Computed values

| formula | case | functional | remark | result |
|---|---|---|---|---|
| diamond (Fd-3m) with Te on 0.781% of the C sites (1.4×10²¹ cm⁻³) | periodic array of neutral dopants, at the undoped r2SCAN lattice, site symmetry 3m, no spin-orbit coupling | TASK on r²SCAN geometries | not checked against measurements; another form is close in energy, and other methods may prefer it | calculated centroid of the Te p-derived gap state above the VBM 3.59 eV; calculated lowest energy of the Te-derived p level in the gap, relative to the valence band maximum 3.28 eV; calculated maximum energy of the Te p level in the gap above the VBM 3.79 eV; filling fraction of the gap level with Te p character 100 %; share on Te of the Te p level in the gap 34 % |
| a 3-atom Nb cluster on bare GaN(10-10) | lowest form found, unreacted with the surface | r²SCAN+rVV10 | this method missed its lab check; the intact adatom is only metastable; the flat form isn't level | binding energy per atom relative to isolated adatoms (positive = bound) 0.34 eV |
| Al(CH3)3* → Al(CH3)2* + CH3* over NiAl(110) terminated by Al and Ni, iPr-amd precoverage 1.2 nm⁻² | 1.64 nm² cell, iPr-amd: N,N'-diisopropylacetamidinate | optB88-vdW//rev-vdW-DF2 | this method puts whole depositions too far uphill | reaction energy with each species adsorbed separately -0.29 eV |
| O vacancy close to the interface of polar 4H-SiC surfaces with nitrided SiO2 | 0.6 Å into the amorphous SiO2 from interface 2, the C face, (000-1), of 4H-SiC against nitrided SiO2, total charge 0, reaction: Si-C + H2O → Si-OH + H-C | RPBE | one path at one site in one model; an end point may not be fully relaxed; may include a change elsewhere in the stack; not checked against measurements | energy of the transition state with respect to the neutral site plus free H2O 2.12 eV; EFS relative to neutral site + H2O(g) 0.25 eV |